DFT results

crystal, space group, theory, result
LiScIn2Br6, P21/c, r2SCAN+rVV10, E_hull 10 meV atom⁻¹; cohesive energy 3.42 eV per atom; ρ 4.41 g/cc
Zn₂Ta₂VO₈, C2/c, r2SCAN+U, formation energy -2.61 eV per atom
K2OsF6, P-3m1, r2SCAN, E_hull 0.0 meV atom⁻¹; cohesive energy 4.20 eV per atom; ρ 4.79 g/cc; formation enthalpy with spin-orbit coupling -2.519 eV per atom
RaYCuFeO5, P4mm, r2SCAN+U, absolute value of eQV_zz/h at the copper nucleus 40.7 MHz; maximum copper nuclear quadrupole resonance (NQR) frequency 20.3 MHz; V_zz(Fe) -0.76 ×10²¹ V/m²; asymmetry parameter of the electric field gradient at Fe 0.00
CoCrWO₆, P4₂nm, r2SCAN+U, shear modulus 118 GPa; elastic modulus 302 GPa; Poisson's ratio σ 0.27; ρ 7.18 g/cc; bulk modulus of elasticity 221 GPa; universal anisotropy factor A_U 1.7
holmium chromate, I4₁/a, r2SCAN+U, electron effective mass m* 2.20 m_0
Zr6MnCu, I4/mmm, r2SCAN, unscreened intraband plasma energy 3.68 eV; smallest principal Drude plasma energy ħω_p 3.11 eV; first (lowest) plasmon energy 16.41 eV; −ε′/ε″ (633 nm) 0.45; solar absorptivity of the opaque material 35 %; luminous transmittance T_lum for a 10 nm thin film 24 %
Hf₄AuGeN₂, P6̄m2, r2SCAN, density of states at the Fermi level with spin-orbit coupling 0.32 per eV per atom
La2B3C2, P2/m, r2SCAN, intraband plasma frequency 3.64 eV; root mean square (RMS) electron velocity on the Fermi surface 4.59 ×10⁵ m/s; ρλ 18.9 ×10⁻¹⁶ Ω m²; minimum plasma frequency 2.67 eV; ħω_p (max) 5.02 eV; ρλ product along the best axis 10.7 ×10⁻¹⁶ Ω m²
AcUZrO₆, P3̄1c, r2SCAN+U, formation energy -3.71 eV per atom
NbPd5P, P4/mmm, r2SCAN, niobium 4d density of states at the Fermi energy per eV per niobium atom 2.03; palladium 4d density of states at the Fermi energy per eV per palladium atom 0.32; phosphorus 3p density of states at the Fermi energy per eV per phosphorus atom 0.46
BaPtSn₂, Cmcm, r2SCAN, elastic constant C11 112 GPa; elastic constant C12 38.3 GPa; elastic constant C13 64.9 GPa; elastic constant C22 70.1 GPa; elastic constant C23 34.5 GPa; elastic constant C33 94.9 GPa
Al₂VO₅, Cmcm, r2SCAN+U, V–O nearest-neighbor distance 1.81 Å; Al–O nearest-neighbor distance 1.83 Å
La4AsTeSe2, P2/m, r2SCAN+rVV10, dip position in the reflection spectrum 660 nm; reflectivity at the bottom of the spectral dip 10 %
Ag2Au3, I4/mmm, r2SCAN, interband ε_2 at 3 eV 7.2; interband ε_2 at 5 eV 4.3
ZrSn, Pnma, r2SCAN, zirconium 4d density of states at the Fermi energy per eV per zirconium atom 0.34; tin 5s density of states at the Fermi energy per eV per tin atom 0.004; tin 5p density of states at the Fermi energy per eV per tin atom 0.045